Calculated properties

crystal & symmetry & method & result \\
\hline
HfMo6S8 & R-3 & an independent-particle absorption spectrum (r²SCAN, shifted to HSE06's gap) & Δn(ω→0) in the IPA 0.524; variation of the optical absorption onset with polarisation 0.00 eV; long-wavelength refractive index (IPA) 4.49; high-frequency dielectric constant ε$_∞$ in the independent-particle approximation 20.12; maximum theoretical power conversion efficiency (PCE) of a solar absorber layer 100 nm thick 25.9 %; calculated absorption onset relative to the band gap 0.10 eV \\
K1 Pr1 S2 & R$\bar{3}$m, #166 & r²SCAN+rVV10 with independent particles and HSE06's gap, at long wavelengths & Δn(ω→0) in the IPA 0.118; long-wavelength refractive index (IPA) 2.17 \\